Simulation summary

## monoclinic SrYAgS3 (strontium yttrium silver sulfide) in C2/m
r2SCAN+rVV10 results
net magnetic moment μ: 0.00 μ_B/atom

## monoclinic Ge(SeO3)2 in P21/c
r2SCANh results
net magnetic moment μ: 0.00 μ_B/atom

## tetragonal ZnInGaTe4 (zinc indium gallium telluride) in I-4
HSE06 results
net magnetic moment μ: 0.00 μ_B/atom

## LiBO2 in I-42d
r2SCANh results
net magnetic moment μ: 0.00 μ_B/atom